DFT results

HSE06+D3 gives Ta4AlC3 [P63/mmc] (remark: without LO-TO splitting) a highest zone-center phonon frequency of 727 cm-1. Experimentally, Ta4AlC3 (P63/mmc) has a highest zone-centre phonon of 685 cm⁻¹ (α, highest Raman-active mode, E1g, Raman spectroscopy).

MS2 predicts that hcp holmium has a bulk modulus of 44 GPa. Measurements on Ho (P63/mmc) find a bulk modulus of 39.7 GPa (298 K, isothermal).